{"formula": "RbAuS2", "sg": "P4/mbm", "xc": "r²SCAN", "electronic contribution to the dielectric constant": 5.85}
{"formula": "F₈I₂Pb₅", "sg": "#160", "xc": "r²SCAN", "electronic contribution to the dielectric constant": 4.42}
{"formula": "IO₂F (iodyl fluoride)", "sg": "#9", "xc": "r²SCAN", "electronic contribution to the dielectric constant": 3.32, "lowest zone-centre optical mode frequency [1/cm]": 98, "highest phonon frequency at Γ with the non-analytical term correction [1/cm]": 913, "average frequency of the IR-active modes [1/cm]": 192}
{"formula": "Bi₂InKO₆", "sg": "#146", "xc": "r²SCAN", "electronic contribution to the dielectric constant": 5.64, "lowest zone-centre optical mode frequency [1/cm]": 109, "highest phonon frequency at Γ with the non-analytical term correction [1/cm]": 652, "average frequency of the IR-active modes [1/cm]": 179}
{"formula": "KRbSe", "sg": "#189", "xc": "r²SCAN", "electronic contribution to the dielectric constant": 3.49}
{"formula": "Ba₂HfO₆Ti", "sg": "#225", "xc": "r²SCAN", "electronic contribution to the dielectric constant": 5.04, "lowest zone-centre optical mode frequency [1/cm]": 123, "highest phonon frequency at Γ with the non-analytical term correction [1/cm]": 786, "average frequency of the IR-active modes [1/cm]": 144}
{"formula": "Ba₄OCl₆ (barium oxychloride)", "sg": "#186", "xc": "r²SCAN", "electronic contribution to the dielectric constant": 3.00}
{"formula": "LuS₂Tl", "sg": "#166", "xc": "r²SCAN", "electronic contribution to the dielectric constant": 6.84}
{"formula": "Pb₃S₄Sb₂Te₂", "sg": "#166", "xc": "r²SCAN", "electronic contribution to the dielectric constant": 17.82}
{"formula": "GaO₃Sb", "sg": "#7", "xc": "r²SCAN", "electronic contribution to the dielectric constant": 4.28, "lowest zone-centre optical mode frequency [1/cm]": 63, "highest phonon frequency at Γ with the non-analytical term correction [1/cm]": 854, "average frequency of the IR-active modes [1/cm]": 117}
{"formula": "HfKLiTe₃", "sg": "#11", "xc": "r²SCAN", "electronic contribution to the dielectric constant": 7.21, "frequency of the lowest-lying optical mode [1/cm]": 37, "highest phonon frequency at Γ with the non-analytical term correction [1/cm]": 367, "maximum principal refractive index n_max": 3.09, "max. principal BEC of Hf [e]": 7.58}
{"formula": "TlI₃ (thallium triiodide)", "sg": "#166", "xc": "r²SCAN", "electronic contribution to the dielectric constant": 6.46}
{"formula": "ScMoO4", "sg": "C2/m", "xc": "r²SCAN", "electronic contribution to the dielectric constant": 6.47, "lowest zone-centre optical mode frequency [1/cm]": 39, "highest phonon frequency at Γ with the non-analytical term correction [1/cm]": 871, "average frequency of the IR-active modes [1/cm]": 45}
{"formula": "Ca(N₃)₂ (calcium azide)", "sg": "#70", "xc": "r²SCAN", "electronic contribution to the dielectric constant": 3.01, "lowest zone-centre optical mode frequency [1/cm]": 64, "highest phonon frequency at Γ with the non-analytical term correction [1/cm]": 2258}
{"formula": "Li₃NbS₄", "sg": "#215", "xc": "r²SCAN", "electronic contribution to the dielectric constant": 2.96, "lowest zone-centre optical mode frequency [1/cm]": 94, "highest phonon frequency at Γ with the non-analytical term correction [1/cm]": 490, "average frequency of the IR-active modes [1/cm]": 383}
{"formula": "AsBrCuSc", "sg": "#164", "xc": "r²SCAN", "electronic contribution to the dielectric constant": 9.37, "lowest zone-centre optical mode frequency [1/cm]": 34, "highest phonon frequency at Γ with the non-analytical term correction [1/cm]": 288, "average frequency of the IR-active modes [1/cm]": 152}
{"formula": "Na₂Nb₃O₉Rb", "sg": "#183", "xc": "r²SCAN", "electronic contribution to the dielectric constant": 4.33}
{"formula": "AcCl₆SnTl", "sg": "#143", "xc": "r²SCAN", "electronic contribution to the dielectric constant": 4.09}
{"formula": "Pb₂PoSe", "sg": "#227", "xc": "r²SCAN", "electronic contribution to the dielectric constant": 24.69}
{"formula": "B₂O₃ (boron oxide)", "sg": "#5", "xc": "r²SCAN", "electronic contribution to the dielectric constant": 2.05}
{"formula": "ordered PbBr₀.₅Cl₁.₅", "sg": "#224", "xc": "r²SCAN", "electronic contribution to the dielectric constant": 4.51}
{"formula": "Na2ThSb2", "sg": "P-3m1", "xc": "r²SCAN", "electronic contribution to the dielectric constant": 10.30}
{"formula": "LuNaO₆Ti₂", "sg": "#146", "xc": "HSE06", "electronic contribution to the dielectric constant": 4.13, "lowest zone-centre optical mode frequency [1/cm]": 151, "highest phonon frequency at Γ with the non-analytical term correction [1/cm]": 809}
{"formula": "Ga₅Na₃S₆", "sg": "#12", "xc": "r²SCAN", "electronic contribution to the dielectric constant": 5.43, "lowest zone-centre optical mode frequency [1/cm]": -44, "highest phonon frequency at Γ with the non-analytical term correction [1/cm]": 364}